## initially bare Ge(100), with buckled dimers (p(2×2)), after adsorbing 0.8 O per nm², 1.28 nm² cell
RPBE//r2SCAN+rVV10 results
remark: a rebuilt layer, which a real surface needn't reach; r2SCAN+rVV10 missed its lab check on level shifts
change in vacuum level on surface modification, aligned to the potential in the slab interior: 0.05 eV

## a-InGaZnO (In:Ga:Zn = 1:3:6), Ga atom (bonded to 4 O at 1.84 to 1.89 Å), non-defective cell, melt-quench realization 4
r2SCAN with semicore states results
remark: such values missed their lab check; a learned potential made the glass
⁷¹Ga NMR quadrupolar coupling parameter C_Q: -8.3 MHz